Calculated properties

| formula | symmetry | case | theory | remark | d_min(C-Ti) [Å] | d_min(C-Al) [Å] | distance from C to the nearest occupied ideal Ti lattice site [Å] | separation between the carbon atom and the closest vacant aluminum lattice site [Å] |
|---|---|---|---|---|---|---|---|---|
| titanium aluminide | P4/mmm | V_Al–C complex, C adjacent to 4 Ti and 1 Al | r2SCAN meta-GGA | run without spin, though r2SCAN would give the crystal moments | 2.04 | 2.04 | 1.99 | 2.1 |